Computed values

* polar o-HfO2 with 6.25% of the cations replaced by Co and 3.12% of the O sites left vacant as compensation, stress-free, one quasi-random Hf30Co2O62 cell, uniform polarization reversal through the tetragonal structure: r2SCAN+rVV10 (remark: not checked against measurements) ΔEsw (switching barrier) 55.0 meV per formula unit, end-point energy difference of the switching path (final minus initial) at fixed dopant arrangement 18.7 meV per formula unit, c-axis spontaneous polarization, half the polarization change on switching 46.4 μC/cm²
* polar orthorhombic (Pca21) HfO2, (101) film at +2% biaxial strain, uniform polarization reversal with oxygen crossing the cation planes, through Pbcm: r2SCAN+rVV10 (remark: not checked against measurements) ΔEsw (switching barrier) 199.0 meV per formula unit, c-axis spontaneous polarization, half the polarization change on switching 70.8 μC/cm², out-of-plane Ps 50.1 μC/cm²
* polar Pca2₁ HfO2 with cation-site Sc and anion-site F fractions of 12.5% and 6.25% respectively, stress-free, one quasi-random Hf28Sc4O60F4 cell, uniform polarization reversal with oxygen crossing the cation planes, through Pbcm: LDA (remark: not checked against measurements) ΔEsw (switching barrier) 145.4 meV per formula unit, end-point energy difference of the switching path (final minus initial) at fixed dopant arrangement -0.1 meV per formula unit, c-axis spontaneous polarization, half the polarization change on switching 63.8 μC/cm²
* polar orthorhombic (Pca21) HfO2 with Ga on 12.5% of the cation sites and Ta on 12.5% of the cation sites, stress-free, one quasi-random Hf24Ga4Ta4O64 cell, uniform polarization reversal through the tetragonal structure: HSE06 on r2SCAN+rVV10 geometries (remark: not checked against measurements; the tetragonal structure is distorted) ΔEsw (switching barrier) 14.2 meV per formula unit
* wurtzite Al0.67Sc0.33N with Ca on 4.17% of the cation sites and Si on 4.17% of the cation sites, stress-free, one quasi-random Al28Sc16Si2Ca2N48 cell, uniform polarization reversal through the layered hexagonal structure: r2SCAN+rVV10 (remark: not checked against measurements) ΔEsw (switching barrier) 94.0 meV per formula unit, end-point energy difference of the switching path (final minus initial) at fixed dopant arrangement 8.3 meV per formula unit, c-axis spontaneous polarization, half the polarization change on switching 110.9 μC/cm²
* Pca21 Sr:ZrO2 (6.25% Sr on the cation sublattice, 3.12% compensating V_O on the O sublattice, dopants filling adjacent (001) cation planes in sequence), stress-free, Zr30Sr2O62 cell, uniform polarization reversal with oxygen crossing the cation planes, through Pbcm: HSE06 on r2SCAN+rVV10 geometries (remark: not checked against measurements) ΔEsw (switching barrier) 157.4 meV per formula unit
* Mg-doped wurtzite ZnO with Mg on 33.3% of cation sites, (0001) film at +3% biaxial strain, one quasi-random Zn32Mg16O48 cell, lowest unconstrained path found for polarization reversal in 48 formula units: GGA-PBEsol (remark: not checked against measurements) ΔEsw (switching barrier) 42.4 meV per formula unit
* Mg-doped wurtzite ZnO with Mg on 16.7% of cation sites, (0001) film at +1% biaxial strain, one quasi-random Zn40Mg8O48 cell, lowest unconstrained path found for polarization reversal in 48 formula units: r2SCAN+rVV10 (remark: not checked against measurements) ΔEsw (switching barrier) 60.0 meV per formula unit